First-principles data

HSE06-D3(BJ)//r2SCAN+rVV10 run on a-SiO2 (4.1 OH/nm²), reaction MeSO3H → O3SMe* + H* (by O-H scission, opening one of the surface's Si-O bonds; MeSO3H = methanesulfonic acid), 1.45 nm² cell (remark: r2SCAN+rVV10 missed its lab check on barriers; a lower path may exist; one patch of a glass that a learned potential made; the slab has a lower form) finished: barrier height measured from the adsorbed state = 1.33 eV, E_TS relative to the separated reactants = 0.01 eV
PBE0-D3(BJ) on r2SCAN+rVV10 geometries run on Si2N2O glass, one triplet O2 molecule, at one cell's bottleneck, centred 1.54 Å from the nearest atom of the undisturbed glass, closest contact O to N 2.22 Å (remark: not checked against measurements; a learned potential made the glass; the search can miss sites where the gas takes an electron or reacts; for the intact gas, which may also react with the glass; the gas reacts beyond the saddle) finished: E_TS − E_gas for permeation (TS: highest point of the easiest path through the glass, gas: free-gas reference state) = 3.73 eV, activation energy for diffusion, from the most stable site to the top of the easiest path through the glass = 3.23 eV
r²SCAN run on amorphous oxide of In and Zn in the atomic ratio 1:3, O atom (bonded to 1 In and 3 Zn; 3.36 Å from the defect) at an O vacancy (charge +2; the missing O was bonded to 4 Zn; nearest metals Zn at 2.4 Å, Zn at 2.5 Å, Zn at 2.6 Å, Zn at 2.6 Å and Zn at 3.3 Å) (remark: such values missed their lab check; a learned potential made the glass; includes a lasting rearrangement of the glass) finished: oxygen-17 quadrupolar coupling C_Q = 1.64 MHz, asymmetry η_Q of the quadrupole coupling tensor = 0.19
scalar-relativistic r2SCAN run on pair of neutral Ni and Lu atoms in vacuum, lowest electronic state found finished: energy difference ΔE between the second-lowest and lowest electronic configurations found at a separation of 0.4 Å = 0.30 eV, energy difference ΔE between the second-lowest and lowest electronic configurations found at a separation of 0.5 Å = 0.16 eV, energy difference ΔE between the second-lowest and lowest electronic configurations found at a separation of 0.6 Å = 0.07 eV, energy difference ΔE between the second-lowest and lowest electronic configurations found at a separation of 0.8 Å = 0.29 eV, energy difference ΔE between the second-lowest and lowest electronic configurations found at a separation of 0.9 Å = 0.11 eV, energy difference ΔE between the second-lowest and lowest electronic configurations found at a separation of 1 Å = 0.40 eV